| crystal | space group | theory | formation energy [eV/atom] |
|---|---|---|---|
| hexagonal B4N3Sb | P-6m2 | PBE+D3(BJ) | 1.19 |
| Y4AsPSe3 | P-6m2 | DFT (r2SCAN) | -1.66 |
| rhombohedral MgHgTe2 | R3m | DFT (PBEsol) | -0.47 |
| rhombohedral Zn3InAlO6 | R3m | DFT (PBEsol) | -1.68 |
| orthorhombic Co2NiSi6 | Cmcm | DFT (PBE) | -0.45 |
| tetragonal Mn6InGaC2 | P4/mmm | DFT (PBE) | -0.10 |
| monoclinic Ga3InO6 | Cm | DFT (PBE) | -1.76 |
| LaBiAl2O6 | P4/mmm | DFT (PBE) | -2.67 |